Within r²SCAN+rVV10, C6H9ClN2O6S in P2_1 is found to have an enthalpy of formation of -0.29 eV per atom.
Within r²SCAN+rVV10, 3R-molybdenum(IV) telluride in R3m is found to have a density-of-states mass of conduction electrons of 2.2 m_e, an effective density of states for electrons at T = 300 K of 8.1e+19 cm^-3, a CB1–CB2 separation of 0.62 eV, an effective hole mass of 1.4 m_e, a hole density-of-states effective mass of 1.4 m_e and a Nv at 300 K of 4.3e+19 cm^-3.
Rb2LiAlBr6 in P-3m1 was studied in r²SCAN+SOC, where its spin splitting of the valence band equals 0.00 meV, its coefficient α of the SOC-induced valence-band spin splitting equals 0.00 eV Å, its spin-orbit-induced spin splitting in the conduction band equals 0.00 meV and its spin-splitting parameter α of the conduction band equals 0.00 eV Å.
CeNdH2Br4 in P-6m2 was studied in r²SCAN+rVV10, where its density-of-states mass of conduction electrons equals 29 m_e, its effective density of states for electrons at T = 300 K equals 4e+21 cm^-3, its energy distance to the next-lowest conduction band with the same spin orientation equals 0.00 eV, its hole density-of-states effective mass equals 18 m_e, its Nv at 300 K equals 2e+21 cm^-3 and its separation of the two highest valence bands in the VBM spin channel equals 0.00 eV.